Interstitial Mo in zinc-blende BP (space group F-43m) was studied in HSE06 (remark: a lower state may be missing; this method missed its lab check on levels), where its 0–0 transition energy for electron capture starting from charge state +1 equals 1.27 eV, its Franck-Condon shift dFC for capture of an electron by a center of charge +1 equals 0.15 eV, its mean phonon energy of the q → q − 1 electron-capture transition with q = +1 equals 47 meV, its lower bound to the Huang-Rhys S factor for electron capture at a centre in charge state +1 equals 3.2, its classical electron capture barrier for charge state +1 equals 2.04 eV and its emission maximum assuming radiative electron capture by a center of charge +1 equals 1.11 eV.

a pair of neutral Li and Ba atoms in vacuum (collision treated classically, repulsive wall only, lowest state found, as a function of relative translational energy) was studied in scalar-relativistic r2SCAN (remark: not checked against measurements), where its transport cross-section σtr at E = 100 eV equals 2.52 Å², its transport cross-section σtr at E = 300 eV equals 1.27 Å², its transport cross-section σtr at E = 1000 eV equals 0.530 Å² and its transport cross-section σtr at E = 3000 eV equals 0.209 Å².

Within r2SCAN-D4//ωB97X-D3(BJ), the gas-phase dissociation 2-C5F8 → CF3CCCF2CF2 + F (parent molecule: octafluoro-2-pentyne) (remark: not checked against measurements) is found to have a BDE at 0 K of 5.17 eV.

SiMe4 adsorbed on Si(100)-(2×1), with one H on each dimer atom (undissociated, 0.85 molecules/nm²) was studied in r2SCAN+rVV10, where its d_min(H_ads···H_surf), nonbonded equals 2.35 Å.

Within HISS + one-dimensional multiphonon theory with HSE06 coupling, As on In's site in CuAu-I ordered InGaAs2 (space group P-4m2) (net spin 0 μB at charge +2 and 1 μB at charge +1) (remark: such values missed their lab check badly, and real capture can be far faster) is found to have an electron capture cross section by direct multiphonon emission at 300 K for the defect in charge state +2 of 1.3e-13 cm².

Within rev-vdW-DF2//r2SCAN+rVV10, the etch step *Mo + *O → MoO(g) (the Mo is an adatom, and takes O from the terrace) on Mo(110) with 0.9 O per nm² on its terrace (1.12 nm² cell) (remark: not checked against measurements) is found to have a reaction energy to the adsorbed products, before desorption of 0.43 eV.

Within PBE0-D3(BJ)/SMD//B3LYP-D4, the aqueous cleavage of the Si-O bond of Si(CH3)-O at a corner of the cage Si4O6, whose other corners bear H (a cluster model of a low-k organosilicate) by HF (associative pathway, 3 additional explicit waters, etchant concentration 1 mol/L) (remark: this method missed its lab check; in ωB97M-V/SMD it lies below a neighboring minimum, so is no barrier from that side) is found to have a Gibbs free energy of TS2 (Si–O bond cleavage with 2 H transfers) relative to the separated reactants at 25 °C of 46.5 kJ/mol.

graphene-supported Ir_5 cluster (without surface reaction) was studied in rev-vdW-DF2 (remark: the same calculation in r2SCAN+rVV10 missed its lab check; the flat form isn't level), where its energy of the heaped or upright form less the flat-lying form equals -1.29 eV.

Within PBEsol, an iron-for-scandium substitution in L12 scandium trialuminide (remark: not checked against measurements) is found to have a relaxation volume of -9.6 Å³, a local magnetic moment on the solute atom of 2.2 μ_B, a ΔM_tot (defective minus pristine cell) of 2.4 μ_B, a slope of the defect formation energy versus biaxial strain in the (001) plane (tensile positive) of 86 meV/% and a ∂E_form/∂ε for [100] uniaxial loading with free lateral relaxation, tensile strain positive of 35 meV/%.

Within transition-state theory on ωB97M-V//r2SCAN+rVV10, the ligand transfer F* + Hacac → acac* + HF, which hands acac to a top Zr atom (originally bonded to 5 F and 3 O) on fluorinated (-111) surface of monoclinic ZrO₂ with 18.0 F atoms per nm² (surface unit cell of 1.33 nm²) (remark: r2SCAN+rVV10 missed its lab check on barriers; the barrier may be largely the molecule's release from another site; the products lie above the transition state; the starting site has a lower form; the surface is metastable, as it has a lower form) is found to have a log10 of the reaction rate per free site (s⁻¹) from the gas at 1 Torr and 250 °C of 1.9, a log10 of the reaction rate per free site (s⁻¹) from the gas at 1 Torr and 350 °C of 1.5, a log10 of the first-order rate constant in s⁻¹ for reaction of the adsorbed reactant at 150 °C of 1.0, a log10 of the first-order rate constant in s⁻¹ for reaction of the adsorbed reactant at 250 °C of 3.1 and a log10 of the first-order rate constant in s⁻¹ for reaction of the adsorbed reactant at 350 °C of 4.6.

Within ωB97M-V//PBE0-D3(BJ), the gas-phase reaction GaMe2(SiCl3) → GaMe2 + SiCl3 (remark: not checked against measurements) is found to have a BDE_298 of 303.6 kJ/mol, a ΔG_rxn at 298 K and 1 bar of 257 kJ/mol, a ΔG_rxn at 500 K and 1 bar of 223 kJ/mol and a ΔG_rxn at 700 K and 1 bar of 189 kJ/mol.

An O atom (bonded to 2 Ga and 1 Zn; 2.82 Å from the defect) at an O vacancy (charge 0; the missing O was bonded to 3 Ga; nearest metals Ga at 1.5 Å, Ga at 1.9 Å, Ga at 2.5 Å, Ga at 3.1 Å and Ga at 3.5 Å) in amorphous Ga-Zn mixed oxide with a molar Ga-to-Zn ratio of 5:1 was studied in r²SCAN (remark: not checked against measurements; a learned potential made the glass; with the core hole its sign may differ), where its initial-state contribution to the O 1s binding energy shift from the average over O atoms in the defect-free film equals -0.19 eV and its O 1s binding energy shift in the initial-state approximation, relative to the same atom without the defect equals -0.08 eV.

Within HSE06, a vacancy of Hf in HfO2 (space group Pca21) (net spin 1 μB at charge -1 and 0 μB at charge -2) (remark: the carrier changes its orbital on the way; from an extrapolated curve; such barriers missed their lab check, and real ones can be far lower) is found to have a classical activation energy for hole capture at charge -2, from the CC diagram of 0.03 eV.

The reaction Si-O + HCl → Si-Cl + H-O of one molecule with one Si-O bond in fluorine-doped silicate glass (SiOF) with 7 at% F (Si₃₆F₈O₆₈ supercell) (attack on the Si of an SiO4 unit at one 1.63 Å bond chosen for a low saddle point, leaving O shared by 2 Si with a bridging angle of 132°) was studied in r2SCAN+rVV10 (remark: the glass is a bond-switching model; the highest of 2 saddles; rough, as the saddle's unstable mode wasn't resolved), where its ΔE_ZPE at the TS (vs. free gas + empty glass) equals 0.13 eV.

the gas-phase oxidative addition IrCl3 + HCl → IrHCl4 was studied in transition-state theory with Eckart tunneling on ωB97M-V//ωB97X-D3(BJ) (remark: this method missed its lab check on rates; may be far slower at low pressure; strong spin-orbit coupling is left out), where its log₁₀ reaction probability per collision (100 °C, high-pressure limit) equals -6.6, its log₁₀ reaction probability per collision (200 °C, high-pressure limit) equals -6.1, its log₁₀ reaction probability per collision (300 °C, high-pressure limit) equals -5.7 and its log₁₀ reaction probability per collision (400 °C, high-pressure limit) equals -5.4.

Within r²SCAN, the F-43m phase of InAs with Sn-for-In substitution at 6.25% of the In positions (doping level 1.1×10²¹ cm⁻³) (periodic dopant array, charge state q = 0, cell fixed to the undoped r2SCAN+rVV10 lattice, no SOC) (remark: not checked against measurements) is found to have a computed band gap of the pristine host of 0.128 eV.